Calculated properties

crystal & symmetry & system & method & result \\
\hline
Ge2Si3 & Cm & -2% biaxial strain in the (010) plane & DFT-PBEsol & d_max from Si to its first coordination shell 2.392 Å; ε_⊥ (normal to the (010) plane) 1.134 % \\
TiZrSi2 & Pmn21, no. 31 & -2.4% biaxial strain in the (001) plane & DFT-PBE & d_max from Si to its first coordination shell 2.922 Å; ε_⊥ (normal to the (001) plane) 1.297 % \\